First-principles data

Formula & System & Method & Remark & Shortest bond length Ti-N [Å] & Longest bond length Ti-N [Å] & Bond length Ti-N (to the adsorbate) [Å] \\
\hline
bare, unpassivated (100) TiN & surface Ti atom (bonded to 5 N, and to N of the adsorbate; 0.2 Å above the adsorbate-free surface's top heavy atom) beside the adsorbed product of the step NH3 → NH2* + H* (NH3 dissociates at a bond to H), at a coverage of 0.86/nm² & r2SCAN+rVV10 & the program warned about the relaxation's electronic state; the product may have lower forms & 2.13 & 2.36 & 1.91 \\